First-principles data

zircon-type TbPO4
functional: HSE
highest vibrational frequency at Γ including longitudinal-transverse optical splitting: 1200 1/cm

cubic ZrO2
functional: GGA-PBE
highest vibrational frequency at Γ including longitudinal-transverse optical splitting: 633 1/cm
zone-center LO phonon frequency: 633 1/cm
lab value: zone-centre LO phonon 680 cm⁻¹ (fluorite)

NaCl-type InTe
functional: optB86b-vdW
remark: the same as without the splitting, since it is a metal in optB86b-vdW
highest vibrational frequency at Γ including longitudinal-transverse optical splitting: 86.7 1/cm

rocksalt EuSe [Fm-3m]
functional: optB86b-vdW
remark: the same as without the splitting, since it is a metal in optB86b-vdW
highest vibrational frequency at Γ including longitudinal-transverse optical splitting: 146 1/cm
lab value: zone-centre LO phonon 189 cm⁻¹ (cubic, 2 K, IR measurement)

wurtzite CdSe
functional: RPBE
highest vibrational frequency at Γ including longitudinal-transverse optical splitting: 183 1/cm
lab value: zone-centre LO phonon 218 cm⁻¹ (hexagonal, infrared lattice spectra)

chalcopyrite ZnGeP2 [I-42d]
functional: HSE
highest vibrational frequency at Γ including longitudinal-transverse optical splitting: 411 1/cm

V2AlC MAX phase
functional: OFR2
remark: the same as without the splitting, since it is a metal in OFR2
highest vibrational frequency at Γ including longitudinal-transverse optical splitting: 699 1/cm

pyrophanite (MnTiO3)
functional: HSE06+D3
remark: D3 may have made this false
highest vibrational frequency at Γ including longitudinal-transverse optical splitting: 780 1/cm

trippkeite (CuAs2O4)
functional: r2SCAN, harmonic
remark: with Born charges and ε∞ in PBEsol+U
highest vibrational frequency at Γ including longitudinal-transverse optical splitting: 784 1/cm

KEuGeS4 [P2_1]
functional: PBE+D3
remark: the same as without the splitting, since it is a metal in PBE+D3
highest vibrational frequency at Γ including longitudinal-transverse optical splitting: 400 1/cm

rock-salt RbBr [Fm-3m]
functional: r2SCAN+D4
highest vibrational frequency at Γ including longitudinal-transverse optical splitting: 126 1/cm
zone-center LO phonon frequency: 126 1/cm
lab value: zone-centre LO phonon 129 cm⁻¹ (at 77 or 295 K)

cubic BaZrO3 [Pm-3m]
functional: r²SCAN
highest vibrational frequency at Γ including longitudinal-transverse optical splitting: 692 1/cm

spinel Ag2MoO4
functional: GGA-PBEsol
highest vibrational frequency at Γ including longitudinal-transverse optical splitting: 838 1/cm

CdCl2 [R-3m]
functional: r²SCAN
highest vibrational frequency at Γ including longitudinal-transverse optical splitting: 234 1/cm

Ta4AlC3 [P63/mmc]
functional: GGA-PBE
remark: the same as without the splitting, since it is a metal in PBE
highest vibrational frequency at Γ including longitudinal-transverse optical splitting: 704 1/cm

Ruddlesden-Popper Sr2TiO4
functional: HSE
highest vibrational frequency at Γ including longitudinal-transverse optical splitting: 729 1/cm

inverse spinel Fe3O4
functional: r2SCAN+rVV10
remark: the same as without the splitting, since it is a metal in r²SCAN+rVV10
highest vibrational frequency at Γ including longitudinal-transverse optical splitting: 669 1/cm

alpha-Na2IrO3
functional: HSE
highest vibrational frequency at Γ including longitudinal-transverse optical splitting: 623 1/cm

2H-SnS2 [P-3m1]
functional: HSEsol
highest vibrational frequency at Γ including longitudinal-transverse optical splitting: 371 1/cm

T′-phase Nd2CuO4
functional: AM05
remark: the same as without the splitting, since it is a metal in AM05
highest vibrational frequency at Γ including longitudinal-transverse optical splitting: 507 1/cm

Ta2AlC MAX phase [P6_3/mmc]
functional: PBE0
remark: the same as without the splitting, since it is a metal in PBE0
highest vibrational frequency at Γ including longitudinal-transverse optical splitting: 695 1/cm

Cs2HfF6 [P-3m1]
functional: BLYP
highest vibrational frequency at Γ including longitudinal-transverse optical splitting: 546 1/cm

FePS3 [C2/m]
functional: GGA-PBEsol
remark: the same as without the splitting, since it is a metal in PBEsol
highest vibrational frequency at Γ including longitudinal-transverse optical splitting: 504 1/cm

Ag2WO4 [Pnn2]
functional: PBEsol, harmonic, on the crystal relaxed again in that
highest vibrational frequency at Γ including longitudinal-transverse optical splitting: 870 1/cm

Mg2Si [Fm-3m]
functional: r2SCAN+D3
highest vibrational frequency at Γ including longitudinal-transverse optical splitting: 362 1/cm
zone-center LO phonon frequency: 362 1/cm
lab value: zone-centre LO phonon 350 cm⁻¹ (300 K, free-carrier Drude term subtracted, dispersive Fourier reflection spectroscopy)

rocksalt EuTe [Fm-3m]
functional: GGA-PBEsol
remark: the same as without the splitting, since it is a metal in PBEsol
highest vibrational frequency at Γ including longitudinal-transverse optical splitting: 123 1/cm
lab value: EuTe (phase not stated): zone-centre LO phonon 145 cm⁻¹ (1.8 K, resonant Raman scattering)

zircon-type YbVO4
functional: GGA-PBE
remark: the same as without the splitting, since it is a metal in PBE
highest vibrational frequency at Γ including longitudinal-transverse optical splitting: 866 1/cm

LiH [Fm-3m]
functional: BLYP
highest vibrational frequency at Γ including longitudinal-transverse optical splitting: 1091 1/cm
zone-center LO phonon frequency: 1091 1/cm
lab value: zone-centre LO phonon 1114 cm⁻¹

FeSb2O4 [P42/mbc]
functional: HSEsol
highest vibrational frequency at Γ including longitudinal-transverse optical splitting: 762 1/cm

MgAl2O4 spinel [Fd-3m]
functional: r2SCAN+D3
highest vibrational frequency at Γ including longitudinal-transverse optical splitting: 863 1/cm

orthoferrite YFeO3
functional: r²SCAN
remark: with HSE06's ε∞
highest vibrational frequency at Γ including longitudinal-transverse optical splitting: 689 1/cm

rocksalt EuS
functional: BLYP
remark: the same as without the splitting, since it is a metal in BLYP
highest vibrational frequency at Γ including longitudinal-transverse optical splitting: 170 1/cm
lab value: zone-centre LO phonon 266.5 cm⁻¹ (cubic, IR measurement)